When rhombohedral Pd3NiO8 (#166) is calculated with r2SCAN, the ρ is 5.71 g/cc, the signed distance to the hull of all other phases (positive above) is 27 meV atom⁻¹ and the cohesive energy Ec is 3.84 eV per atom.

When rhombohedral In6Cu3TlGeTeSe12 (#146) is calculated with r²SCAN+rVV10, the ρ is 5.71 g/cc, the signed distance to the hull of all other phases (positive above) is 35 meV atom⁻¹ and the cohesive energy Ec is 3.42 eV per atom.

When cubic V3Al2Na3O12 (#230) is calculated with r2SCAN, the ρ is 3.51 g/cc, the signed distance to the hull of all other phases (positive above) is -16 meV atom⁻¹ and the cohesive energy Ec is 5.64 eV per atom.

We ran r²SCAN+rVV10 on B8 BeSe and found that its ρ is 4.96 g/cc, its signed distance to the hull of all other phases (positive above) is 544 meV atom⁻¹ and its cohesive energy Ec is 3.69 eV per atom. Experiment gives BeSe (F-43m) a cohesive energy of 725 kJ/mol (heats of formation). Experiment gives BeSe (sphalerite, F-43m) a density of 4.315 g/cm³.

When monoclinic TiK2OS2 (#14) is calculated with r²SCAN+rVV10, the ρ is 2.26 g/cc and the cohesive energy Ec is 4.64 eV per atom.

We ran r2SCAN on orthorhombic Re2NbB (#63) and found that its ρ is 15.08 g/cc, its signed distance to the hull of all other phases (positive above) is 22 meV atom⁻¹, its cohesive energy Ec is 7.36 eV per atom and its DOS(EF) is 0.25 per eV per atom.

When trigonal DyNaF4 (#143) is calculated with r2SCAN, the ρ is 6.07 g/cc and the signed distance to the hull of all other phases (positive above) is -38 meV atom⁻¹.

We ran r2SCAN on tetragonal TiKAs (#129) and found that its ρ is 2.73 g/cc, its signed distance to the hull of all other phases (positive above) is 90 meV atom⁻¹, its cohesive energy Ec is 3.51 eV per atom and its DOS(EF) is 0.69 per eV per atom.

When hexagonal Sc3TeSe (#186) is calculated with r2SCAN, the ρ is 4.76 g/cc, the signed distance to the hull of all other phases (positive above) is 87 meV atom⁻¹, the cohesive energy Ec is 4.57 eV per atom and the DOS(EF) is 0.66 per eV per atom.

We ran r2SCAN on AgInSiTe4 (I-4) and found that its ρ is 5.55 g/cc, its signed distance to the hull of all other phases (positive above) is -3 meV atom⁻¹ and its cohesive energy Ec is 2.98 eV per atom.

We ran r²SCAN+D4 on trigonal AuCl (#154) and found that its ρ is 7.23 g/cc and its signed distance to the hull of all other phases (positive above) is 89 meV atom⁻¹. Measurements on AuCl (I41/amd) find a density of 7.6 g/cm³.

We ran r2SCAN on trigonal Co2V3PN (#156) and found that its ρ is 6.42 g/cc, its signed distance to the hull of all other phases (positive above) is 388 meV atom⁻¹, its cohesive energy Ec is 4.96 eV per atom and its DOS(EF) is 0.81 per eV per atom.